Computed values

We ran SevenNet-0 (machine-learned potential) on orthorhombic Co3Ni3In2 (space group Fmmm) (remark: doubtful: the cell and its end members may not have kept one structure) and found that its energy of mixing from Ni3In and Co3In in the Pm-3m structure is 16.71 meV/atom.